First-principles data

Crystal  System  Theory  Length of the shortest ruthenium–aluminum bond [Å]  Longest Ru–Al bond length [Å]  Shortest Ru–Ru bond length [Å]  max. Ru-Ru bond distance [Å]  Ruthenium–nitrogen bond distance to the adsorbate [Å]
bare RuAl(110)  surface Ru atom (bonded to 6 Al and 4 Ru, and to N of the adsorbate; 0.2 Å above the adsorbate-free surface's top heavy atom) beside intact adsorbed N2, coverage 1.00 per nm²  r2SCAN+rVV10  2.58  2.69  3.02  3.08  1.97